Calculated properties

According to r2SCAN, cleavage through a sheet of Zn on Ir sites in the (111) plane of Ir (Fm-3m) (3.91 Zn per nm² or 1 per 4 primitive cells of the plane, neutral cell, cut between atomic planes 2.22 Å apart) has a rigid separation energy (rigidly separated, far apart) of 5.009 J/m².